Sr3Nb5O15 (210) surface (P4/mbm, no. 127) | DFT-r2SCAN | surface energy γ: 1.00 J/m2
Cr2RuSb6 (I4/mmm) | r2SCAN+rVV10 | density ρ: 7.47 g cm⁻³ | energy relative to competing phases: 240 meV per atom | cohesive energy per atom: 3.36 eV per atom | density of states at the Fermi energy: 0.41 per eV per atom